Computed values

Calculations on I41/a BaWO4(001) on I-42m Cu2WS4(001) with r2SCAN+rVV10 with HSE06 band edges yield a valence band step from the substrate to the film of -1.27 eV and a conduction band step from the substrate to the film of 2.64 eV. Calculations on Pmmm KAuO2(011) on P63/mmc MoTe2(0001) with r2SCAN+rVV10 with HSE06 band edges yield a valence band step from the substrate to the film of -0.980 eV and a conduction band step from the substrate to the film of 0.711 eV. Calculations on AlGaN2(100) [wurtzite (11-20)] deposited on Ca3Ti2O7(110) with r2SCAN+rVV10 with HSE06 band edges yield a valence band step from the substrate to the film of 1.16 eV and a conduction band step from the substrate to the film of 1.52 eV. Calculations on F-43m GaN(110) on P-3m1 SnS2(0001), fit 2 with r2SCAN+rVV10 with HSE06 band edges yield a valence band step from the substrate to the film of 1.02 eV and a conduction band step from the substrate to the film of 1.74 eV. With r2SCAN+rVV10 with HSE06 band edges, we obtain for Fm-3m LiBr(100) on Fm-3m BaS(100) a valence band step from the substrate to the film of -0.710 eV and a conduction band step from the substrate to the film of 2.36 eV. Calculations on AlF3(01-12) deposited on Li2ZrF6(10-10) with r2SCAN+rVV10 with HSE06 band edges yield a valence band step from the substrate to the film of -1.13 eV and a conduction band step from the substrate to the film of 0.635 eV. With r2SCAN+rVV10 with HSE06 band edges, we obtain for orthorhombic SrZrO3(101) deposited on orthorhombic CsPbBr3(010) a valence band step from the substrate to the film of -2.45 eV and a conduction band step from the substrate to the film of 1.19 eV. With r2SCAN+rVV10 with HSE06 band edges, we obtain for PbS(100) deposited on CrN(100) a valence band step from the substrate to the film of -0.0226 eV and a conduction band step from the substrate to the film of -1.20 eV. Calculations on MnO2(110) deposited on InP(100), fit 2 with r2SCAN+rVV10 with HSE06 band edges yield a valence band step from the substrate to the film of -0.700 eV and a conduction band step from the substrate to the film of -0.307 eV. Calculations on rhombohedral CuAlO2(11-20) deposited on WS2(0001) with r2SCAN+rVV10 with HSE06 band edges yield a valence band step from the substrate to the film of -0.124 eV and a conduction band step from the substrate to the film of 1.87 eV. With r2SCAN+rVV10 with HSE06 band edges, we obtain for BaCl2(001) deposited on trigonal SiO2(10-10) a valence band step from the substrate to the film of 1.06 eV and a conduction band step from the substrate to the film of -0.558 eV. With r2SCAN+rVV10 with HSE06 band edges, we obtain for K2HgO2(101) deposited on TiO2(100) (P42/mnm) a valence band step from the substrate to the film of 2.28 eV and a conduction band step from the substrate to the film of 2.19 eV. With r2SCAN+rVV10 with HSE06 band edges, we obtain for P63/mmc WSe2(0001) on R-3m B6P(0001) a valence band step from the substrate to the film of 1.40 eV and a conduction band step from the substrate to the film of -0.389 eV. Calculations on Na2Se(110) deposited on Ge(110), fit 2 with r2SCAN+rVV10 with HSE06 band edges yield a valence band step from the substrate to the film of -2.38 eV and a conduction band step from the substrate to the film of -0.100 eV. With r2SCAN+rVV10 with HSE06 band edges, we obtain for WS2(0001) deposited on SnO(001) a valence band step from the substrate to the film of -0.960 eV and a conduction band step from the substrate to the film of 0.302 eV. Calculations on I-42d CuInS2(110) on P4/nmm SnO(001) with r2SCAN+rVV10 with HSE06 band edges yield a valence band step from the substrate to the film of -0.440 eV and a conduction band step from the substrate to the film of 0.506 eV. With r2SCAN+rVV10 with HSE06 band edges, we obtain for GaSb(111)B deposited on hexagonal CdS(0001)A a valence band step from the substrate to the film of 1.82 eV and a conduction band step from the substrate to the film of 0.241 eV. With r2SCAN+rVV10 with HSE06 band edges, we obtain for MnTe(10-10) deposited on Cu2MgSiSe4(010) a valence band step from the substrate to the film of -0.0423 eV and a conduction band step from the substrate to the film of -1.09 eV. With r2SCAN+rVV10 with HSE06 band edges, we obtain for LaYO3(100) deposited on RbO(001) a valence band step from the substrate to the film of -3.38 eV and a conduction band step from the substrate to the film of -0.527 eV. Calculations on LiZnP(110) deposited on BiGaO3(001) with r2SCAN+rVV10 with HSE06 band edges yield a valence band step from the substrate to the film of 2.41 eV and a conduction band step from the substrate to the film of 1.32 eV. With r2SCAN+rVV10 with HSE06 band edges, we obtain for AgInTe2(110) deposited on hexagonal MoTe2(0001) a valence band step from the substrate to the film of -0.107 eV and a conduction band step from the substrate to the film of -0.519 eV. Calculations on I-4 ZnIn2Se4(100) on Pnma CaZrO3(010) with r2SCAN+rVV10 with HSE06 band edges yield a valence band step from the substrate to the film of -0.229 eV and a conduction band step from the substrate to the film of -4.05 eV. With r2SCAN+rVV10 with HSE06 band edges, we obtain for Ba2SnO4(001) deposited on Ba2In2O5(100) a valence band step from the substrate to the film of -2.21 eV and a conduction band step from the substrate to the film of 0.0302 eV. With r2SCAN+rVV10 with HSE06 band edges, we obtain for cubic CdS(111)A deposited on Sb2TeSe2(0001) a valence band step from the substrate to the film of -1.35 eV and a conduction band step from the substrate to the film of 0.261 eV. With r2SCAN+rVV10 with HSE06 band edges, we obtain for I-42d AgInSe2(103) on Fm-3m BaO(100) a valence band step from the substrate to the film of 0.299 eV and a conduction band step from the substrate to the film of -2.04 eV. With r2SCAN+rVV10 with HSE06 band edges, we obtain for CsAgO(110) deposited on AlP(110) a valence band step from the substrate to the film of 0.759 eV and a conduction band step from the substrate to the film of 1.23 eV. With r2SCAN+rVV10 with HSE06 band edges, we obtain for Fm-3m NaI(110) on P63mc CdS(10-10) a valence band step from the substrate to the film of -0.0566 eV and a conduction band step from the substrate to the film of 2.22 eV. With r2SCAN+rVV10 with HSE06 band edges, we obtain for SrSiO3(10-1) deposited on TaON(111) a valence band step from the substrate to the film of -1.70 eV and a conduction band step from the substrate to the film of 1.68 eV. With r2SCAN+rVV10 with HSE06 band edges, we obtain for P63mc BeO(11-20) on R-3m Sb2Te2Se(0001) a valence band step from the substrate to the film of -3.96 eV and a conduction band step from the substrate to the film of 5.43 eV. Calculations on ZnSe(110) deposited on La2O2Te(101) with r2SCAN+rVV10 with HSE06 band edges yield a valence band step from the substrate to the film of -2.32 eV and a conduction band step from the substrate to the film of -2.60 eV. With r2SCAN+rVV10 with HSE06 band edges, we obtain for Mg3NF3(100) deposited on GaAs(110) a valence band step from the substrate to the film of -1.80 eV and a conduction band step from the substrate to the film of 2.38 eV. With r2SCAN+rVV10 with HSE06 band edges, we obtain for Fm-3m LaN(100) on R-3c Al2O3(11-23) a valence band step from the substrate to the film of 3.69 eV and a conduction band step from the substrate to the film of -3.87 eV.